formula & space group & system & theory & remark & result \\
\hline
LaPtAlSi$_2$ & #107 & - & r2SCAN+D3(BJ)-ATM & - & formation energy -0.9 eV per atom \\
Zr$_2$N$_2$O & #139 & - & PET-OMAD-S (machine-learned potential) & - & c$_{44}$ 17.27 GPa; Poisson's ratio (Hill) 0.384; polycrystalline longitudinal elastic wave velocity v$_l$ 6.884 km s⁻¹; transverse acoustic velocity v$_T$ in polycrystalline form 2.988 km s⁻¹; θ$_D$ from elastic constants 387.1 K \\
HfSnS$_3$Se & #6 & in the unit cell of TiSnS$_3$Se & r2SCAN+D3(BJ) & - & mean NN distance 2.542 Å; Hf-site bond length averaged over the 6 nearest neighbours 2.555 Å \\
CaMgVI$_6$ & #149 & ε$_{biax}$ = +2% in the (0001) plane & HSE06+D3 & - & softest optical mode frequency at q = 0 (negative if unstable) 44.69 1/cm \\
Ga$_2$AlP$_2$As & #8 & - & DFT (r2SCAN) & - & bulk modulus 84 GPa \\
ZnAgAsO$_4$ & #63 & - & r2SCAN+D3(BJ) & doubtful & orientationally averaged effective hole mass (harmonic average) 3.244 mₑ \\
CoNi$_2$Al & #166 & - & rev-vdW-DF2 & - & mean density of states in a window of roughly ±0.2 eV centred on E$_F$ 0.972 states/eV per atom; average Fermi velocity 2.893 10⁵ m/s; spin polarisation of the electronic states near the Fermi level -43.82 %; highest spin moment of any atom 1.638 μ_B \\
PbGe2S6 & Fdd2 & - & DFT (PBEsol) & - & formation energy -0.2 eV per atom \\
Ca$_3$CdF$_4$Cl$_4$ & #6 & - & SevenNet-0+D3(BJ) (machine-learned potential) & - & mean atomic volume 20 A^3/atom \\
TaV$_2$N & #12 & - & DFT (PBEsol) & - & mean atomic volume 12 A^3/atom \\
BiSbSe$_2$Te & #11 & - & sX-LDA & - & mean atomic volume 29 A^3/atom \\
Cs$_3$RbAu$_2$P$_2$ & #6 & - & SevenNet-l3i5 (machine-learned potential) & - & polycrystalline shear modulus in the Voigt-Reuss-Hill approximation 4.11 GPa; Hill-averaged Young's modulus 11.15 GPa; Poisson's ratio (Hill) 0.358; polycrystalline longitudinal elastic wave velocity v$_l$ 1.853 km s⁻¹; transverse acoustic velocity v$_T$ in polycrystalline form 0.872 km s⁻¹; θ$_D$ from elastic constants 88.37 K \\
Ag$_2$SnGeBr$_6$ & #146 & -1.5% [0001] uniaxial strain & hybrid DFT (HSE06) & without LO-TO splitting & highest-frequency Γ mode without LO–TO splitting 211 1/cm \\
InAl$_4$As$_4$Sb & #119 & - & LAK & - & formation energy -0.5 eV per atom \\
Zn3SbI3 & Pm & - & DFT (PBEsol) & doubtful & static relative permittivity 10 \\
TiMo3B4 & Pmm2 & - & GAM & - & mean density of states in a window of roughly ±0.2 eV centred on E$_F$ 0.375 states/eV per atom \\
Mg$_5$OSe$_4$ & #119 & - & r2SCAN+D3(BJ) & - & orientationally averaged effective hole mass (harmonic average) 1.503 mₑ \\
Ag$_2$ZnSiSTe$_3$ & #8 & in the unit cell of Ag$_2$CdSiSTe$_3$ & DFT (r2SCAN) & - & calculated band-gap energy 0.4 eV \\
Hf$_2$RuAu & #225 & - & DFT (r2SCAN) & - & mean density of states in a window of roughly ±0.2 eV centred on E$_F$ 0.737 states/eV per atom; average Fermi velocity 4.925 10⁵ m/s \\
BeHgMgTe$_3$ & #44 & - & DFT (PBEsol) & - & transverse acoustic velocity v$_T$ in polycrystalline form 1.694 km s⁻¹; θ$_D$ from elastic constants 183.0 K \\
BaAuIn3 & I4mm & -1% biaxial strain in the (110) plane & PET-MAD-S 1.6 (machine-learned potential) & - & mean atomic volume 28 A^3/atom \\
Hf3Rh6Zn2Ga & Immm & - & hybrid DFT (HSE06) & - & mean atomic volume 15 A^3/atom \\
Li$_2$Si & #166 & - & AM05 & - & mean density of states in a window of roughly ±0.2 eV centred on E$_F$ 0.176 states/eV per atom \\
NiCu$_4$ & #87 & ε$_{biax}$ = +2.4% in the (001) plane & DFT (r2SCAN) & - & mean density of states in a window of roughly ±0.2 eV centred on E$_F$ 0.416 states/eV per atom; strain energy per atom 5.202 meV/atom; half-trace of the in-plane stress tensor (compression negative) 2.900 GPa \\
Cd3As2O8 & P-1 & - & HSEsol & without LO-TO splitting & highest-frequency Γ mode without LO–TO splitting 876 1/cm \\
WTiN & #12 & in the unit cell of WMoN & BLYP & - & mean density of states in a window of roughly ±0.2 eV centred on E$_F$ 0.716 states/eV per atom \\
In$_3$AlNP$_3$ & #8 & - & OFR2 & - & calculated band-gap energy 0.0 eV \\
BeCd$_3$Se$_2$Te$_2$ & #42 & - & MACE-MPA-0 (machine-learned potential) & - & bulk modulus 43 GPa \\
Pb$_2$GeSn & #156 & ε$_{biax}$ = -2.4% in the (0001) plane & AM05 & - & calculated band-gap energy 0.0 eV \\
HfPt$_2$Si$_2$ & #139 & - & TM & - & formation energy -0.8 eV per atom \\
V$_6$InSb & #200 & - & SOGGA11 & - & mean atomic volume 16 A^3/atom \\
In$_4$As$_2$PSb & #82 & ε$_{biax}$ = +2% in the (001) plane & DFT (r2SCAN) & - & mean atomic volume 30 A^3/atom \\